Within DFT (LDA), a (100)-oriented surface of MgNi2P2 (space group I4/mmm) (7.6 Å thick) is found to have a WF of 4.7 eV.
Within N12, a (001)-oriented surface of Hf2TaNbGe2 (space group Immm) (7.3 Å thick) is found to have a WF of 3.0 eV.
A thin (110)-oriented layer of HfAu2Zn (thickness ≈ 9 Å) was studied in hybrid DFT (HSE06), where its WF equals 4.6 eV.
Within HSE12s, a (110)-oriented surface of Pd3CuIn2 (space group P4/mmm) (6.9 Å thick) is found to have a WF of 4.6 eV.
A (100)-oriented surface of CrRu2 (space group C2/m) (13.9 Å thick) was studied in hybrid DFT (HSE06), where its WF equals 4.4 eV.
A (010)-oriented surface of TaNi4Ga (space group C2/m) (3.9 Å thick) was studied in hybrid DFT (HSE06), where its WF equals 4.7 eV.
Within DFT (PBEsol), the (100) surface of BaSr3Pd (space group I4mm) (12.1 Å film) is found to have a WF of 2.5 eV.
Within DFT (r2SCAN), a (100)-oriented surface of Sc2Zn (space group I4/mmm) (9.8 Å thick) is found to have a WF of 3.3 eV.